formula; space group; theory; result
ScCo2Pt; P4mm, #99; DFT-r2SCAN; formation energy -0.5 eV per atom
Ni3SnO5; P3, #143; r²SCAN+U+rVV10; "density 6.74 g/cm³; energy above competing phases 54 meV/atom"